* Y2Sc2Sb3Te in Cmmm: r2SCAN meta-GGA density of states within about 0.4 eV of the Fermi level 0.345 states/eV per atom, energy of mixing from Sc4Sb3Te and Y4Sb3Te in the Cmmm structure 33.16 meV/atom
* La4Pd2Sn5 in C2/m: r2SCAN+SOC density of states within about 0.4 eV of the Fermi level 0.470 states/eV per atom
* L12 FePd3, W dopant on a Fe site, site fraction 1/8: r2SCAN+rVV10 density of states within about 0.4 eV of the Fermi level 0.710 states/eV per atom, spin polarisation near the Fermi level -42.40 %, net spin moment of the cell 32.2 μB, largest spin moment on one atom 3.660 μB
* CrB-type yttrium monosilicide, Ge dopant on a Si site, site fraction 1/16: HISS density of states within about 0.4 eV of the Fermi level 0.396 states/eV per atom
* HfCo2NiSi5 in P3m1: HSE06 hybrid DFT density of states within about 0.4 eV of the Fermi level 0.273 states/eV per atom
* full-Heusler HfNi2Sn, W dopant on a Hf site, site fraction 1/8: r2SCAN+SOC density of states within about 0.4 eV of the Fermi level 0.449 states/eV per atom
* WPt2Ni2 in C2/m, neutral W vacancy, 30-site supercell: r2SCAN+rVV10 density of states within about 0.4 eV of the Fermi level 1.052 states/eV per atom
* CuZnRhO4 in Imma, Cd dopant on a Zn site, site fraction 1/4: r2SCAN meta-GGA density of states within about 0.4 eV of the Fermi level 0.592 states/eV per atom
* SrCaScCuO6 in F-43m: MS-PBEl density of states within about 0.4 eV of the Fermi level 0.398 states/eV per atom
* AgGa7 in Fm-3m, neutral Ga interstitial, 32-site supercell: DFT-LDA density of states within about 0.4 eV of the Fermi level 0.385 states/eV per atom
* Mg3Zr2 in R-3m: HISS density of states within about 0.4 eV of the Fermi level 0.479 states/eV per atom
* CaMg14Zr in P4/mmm, neutral Ca-on-Mg antisite (site 4 of 5), 32-site supercell: r2SCAN meta-GGA density of states within about 0.4 eV of the Fermi level 0.559 states/eV per atom
* Ba4ScNb3O12 in Im-3m: rMS-RPBEl density of states within about 0.4 eV of the Fermi level 0.250 states/eV per atom
* Ni5Sb2 in P-1, Bi dopant on a Sb site (10-fold site), site fraction 1/8: HSE06 hybrid DFT density of states within about 0.4 eV of the Fermi level 0.450 states/eV per atom
* epsilon-triiron carbide: DFT-LDA density of states within about 0.4 eV of the Fermi level 0.914 states/eV per atom, spin polarisation near the Fermi level -28.94 %, largest spin moment on one atom 1.830 μB
* Y2Pd4GaSn3 in P-4m2, neutral Pd vacancy (site 3 of 3), 30-atom cell: DFT (PBEsol) density of states within about 0.4 eV of the Fermi level 0.552 states/eV per atom
* Hf2Mo3Cr in R-3m, Cu dopant on a Cr site, site fraction 1/4: DFT (PBEsol) density of states within about 0.4 eV of the Fermi level 0.760 states/eV per atom
* Sc5PdNi4 in P4/mmm, neutral Ni vacancy (site 2 of 2), 40-site supercell: EV93 density of states within about 0.4 eV of the Fermi level 0.720 states/eV per atom
* VCoPt14 in P4/mmm, neutral Co-on-Pt antisite (site 3 of 5), 32-site supercell: DFT (PBEsol) density of states within about 0.4 eV of the Fermi level 1.262 states/eV per atom, spin polarisation near the Fermi level -14.89 %, largest spin moment on one atom 2.032 μB
* Ru4Rh3Co5 in P3m1, Pt dopant on a Rh site (site 1 of 3), doped with 8.33% platinum: DFT (PBEsol) density of states within about 0.4 eV of the Fermi level 1.189 states/eV per atom, spin polarisation near the Fermi level -1.32 %, net spin moment of the cell 27.51 μB, largest spin moment on one atom 1.749 μB
* Ir3CuAl4 in P4/mmm, neutral Ir vacancy (site 2 of 2), 32-site supercell: SOGGA density of states within about 0.4 eV of the Fermi level 0.236 states/eV per atom
* tetragonal manganese mononitride, Mg dopant on a Mn site, site fraction 1/16: HSE06 hybrid DFT density of states within about 0.4 eV of the Fermi level 0.190 states/eV per atom, spin polarisation near the Fermi level 10.71 %, net spin moment of the cell 4.759 μB, largest spin moment on one atom 3.733 μB
* Zr3Ta3Al2C4 in P3m1, neutral Al-on-Ta antisite (site 2 of 3), 36-site supercell: OFR2 density of states within about 0.4 eV of the Fermi level 0.329 states/eV per atom
* LaPd4AlIn in I-4m2: r2SCAN meta-GGA density of states within about 0.4 eV of the Fermi level 0.411 states/eV per atom, energy of mixing from LaPd4In2 and LaPd4Al2 in the I4/mmm structure 14.76 meV/atom
* Mg2PdBi in P4/mmm, neutral Pd-on-Mg antisite, 32-site supercell: DFT (PBEsol) density of states within about 0.4 eV of the Fermi level 0.350 states/eV per atom
* Si6CSn3Ge2 in C2: DFT (PBEsol) density of states within about 0.4 eV of the Fermi level 0.117 states/eV per atom, energy of mixing from Si6CGe5 and Si6CSn5 in the C2 structure 50.48 meV/atom
* La6RuTe5 in C2/m: r2SCAN meta-GGA density of states within about 0.4 eV of the Fermi level 0.670 states/eV per atom
* Y3Pd3Ag2 in P63/mcm: MGGAC density of states within about 0.4 eV of the Fermi level 0.600 states/eV per atom
* InBP2 in R3m, S dopant on a P site (next to 3 B), doped with 6.25% sulfur: r2SCAN meta-GGA (remark: doubtful: the cells may differ in a second way, such as a distortion that only some of them made, so their differences needn't come from the stated change) density of states within about 0.4 eV of the Fermi level 0.163 states/eV per atom
* Ca2Ag2Al3 in C2/m: vdW-DF-cx density of states within about 0.4 eV of the Fermi level 0.493 states/eV per atom
* CaC6 in P63/mmc: HISS+SOC density of states within about 0.4 eV of the Fermi level 0.158 states/eV per atom
* Ba8RhPtAg2 in P2/m: vdW-DF-C09 density of states within about 0.4 eV of the Fermi level 0.524 states/eV per atom